Simulation summary

Calculations on cyclo[C(CH₂CH₃)(SiCl₂)CHCHCHCH]* → cyclo[C(CH₂CH₃)(SiCl)CHCHCHCH]* + Cl* on Ni-terminated δ-Ni₂Si(100) (axes b < a < c) with harmonic transition-state theory on RPBE//rev-vdW-DF2 yield a log10(k1/s⁻¹), forward step, T = 200 °C of 9.6, a log10(k1/s⁻¹), forward step, T = 300 °C of 10.2, a log10(k1/s⁻¹), forward step, T = 400 °C of 10.6 and a log10 kb (s⁻¹ per site, unit coverages) at 300 °C of 9.8.